DFT results

When In4Al3N7 (R3m) is calculated with PBEsol, the transverse acoustic velocity vT in polycrystalline form is 3.447 km s⁻¹ and the Debye temperature ΘD from the average sound velocity is 484.9 K.
We ran HSE06 on BaO3 (Aea2) and found that its transverse acoustic velocity vT in polycrystalline form is 1.863 km s⁻¹ and its Debye temperature ΘD from the average sound velocity is 242.8 K.
When Nb6IrPt (Pm-3) is calculated with PET-OMAD-S (machine-learned potential), the transverse acoustic velocity vT in polycrystalline form is 2.645 km s⁻¹ and the Debye temperature ΘD from the average sound velocity is 344.3 K.
We ran PET-OMat-S (machine-learned potential) on ordered CaZnSi0.75Ge0.25 (Imm2) and found that its transverse acoustic velocity vT in polycrystalline form is 3.033 km s⁻¹ and its Debye temperature ΘD from the average sound velocity is 359.1 K.
When Ti3Ir2CoAl3 (P-62m) is calculated with HSE06, the transverse acoustic velocity vT in polycrystalline form is 3.336 km s⁻¹ and the Debye temperature ΘD from the average sound velocity is 453.4 K.
When AlPSSe3 (P1) is calculated with PBEsol, the transverse acoustic velocity vT in polycrystalline form is 1.966 km s⁻¹ and the Debye temperature ΘD from the average sound velocity is 223.0 K.
When Be4SO3 (Amm2) is calculated with MACE-MPA-0 (machine-learned potential), the transverse acoustic velocity vT in polycrystalline form is 5.734 km s⁻¹ and the Debye temperature ΘD from the average sound velocity is 915.9 K.
When ordered Hf0.75Zr0.25Pd2 (Immm) is calculated with PET-MAD-S 1.6 (machine-learned potential), the transverse acoustic velocity vT in polycrystalline form is 1.996 km s⁻¹ and the Debye temperature ΘD from the average sound velocity is 260.9 K.
When ordered Al0.4Sc0.6N (C2/m) is calculated with PBEsol, the transverse acoustic velocity vT in polycrystalline form is 6.169 km s⁻¹ and the Debye temperature ΘD from the average sound velocity is 938.9 K.
We ran PET-OMAD-S (machine-learned potential) on In4As3P (Pm-3m) and found that its transverse acoustic velocity vT in polycrystalline form is 2.038 km s⁻¹ and its Debye temperature ΘD from the average sound velocity is 242.1 K.
When Zn3CdO4 (Pm-3m) is calculated with vdW-DF3-opt2, the transverse acoustic velocity vT in polycrystalline form is 2.859 km s⁻¹ and the Debye temperature ΘD from the average sound velocity is 431.1 K.
We ran HSE06 on ZnPb3S4 (C2/m) (remark: doubtful: it relaxed to a cell whose proportions differ from the given one's by over 8%) and found that its transverse acoustic velocity vT in polycrystalline form is 1.610 km s⁻¹ and its Debye temperature ΘD from the average sound velocity is 179.0 K.
When NaAgS (Cmme) is calculated with PBEsol, the transverse acoustic velocity vT in polycrystalline form is 1.385 km s⁻¹ and the Debye temperature ΘD from the average sound velocity is 162.6 K.
When In2Ga3AlP6 (P-4m2) is calculated with SG4, the transverse acoustic velocity vT in polycrystalline form is 3.178 km s⁻¹ and the Debye temperature ΘD from the average sound velocity is 377.8 K.
When NaLaVO4 (P4/nmm) is calculated with PBEsol (remark: not the ground state), the transverse acoustic velocity vT in polycrystalline form is 3.068 km s⁻¹ and the Debye temperature ΘD from the average sound velocity is 440.1 K.
We ran PBEsol on Rb2ZnI3Cl (Immm) and found that its transverse acoustic velocity vT in polycrystalline form is 1.120 km s⁻¹ and its Debye temperature ΘD from the average sound velocity is 113.1 K.
We ran PBEsol on KMnF2Cl2 (P4/mmm) and found that its transverse acoustic velocity vT in polycrystalline form is 2.979 km s⁻¹ and its Debye temperature ΘD from the average sound velocity is 366.2 K.
When MgV2S5O (Cm) is calculated with PBEsol, the transverse acoustic velocity vT in polycrystalline form is 1.944 km s⁻¹ and the Debye temperature ΘD from the average sound velocity is 243.7 K.
When ordered Ga0.5Al0.5P0.5Sb0.5 (P2221) is calculated with PET-MAD-S 1.6 (machine-learned potential), the transverse acoustic velocity vT in polycrystalline form is 2.898 km s⁻¹ and the Debye temperature ΘD from the average sound velocity is 330.2 K.
We ran PBEsol on Na2YSbS4 (P2/m) and found that its transverse acoustic velocity vT in polycrystalline form is 2.854 km s⁻¹ and its Debye temperature ΘD from the average sound velocity is 335.1 K.
When Na2YBiTeSe3 (Pm) is calculated with PET-MAD-S 1.6 (machine-learned potential), the transverse acoustic velocity vT in polycrystalline form is 2.045 km s⁻¹ and the Debye temperature ΘD from the average sound velocity is 222.3 K.
When SrCu2SiS3Se (P1) is calculated with r²SCAN, the transverse acoustic velocity vT in polycrystalline form is 2.232 km s⁻¹ and the Debye temperature ΘD from the average sound velocity is 267.8 K.
We ran PET-OMat-S (machine-learned potential) on ZrTiPdPtSi2 (I212121) and found that its transverse acoustic velocity vT in polycrystalline form is 2.913 km s⁻¹ and its Debye temperature ΘD from the average sound velocity is 369.9 K.
We ran PBEsol on CrAu8 (I4/mmm) and found that its transverse acoustic velocity vT in polycrystalline form is 1.215 km s⁻¹ and its Debye temperature ΘD from the average sound velocity is 160.6 K.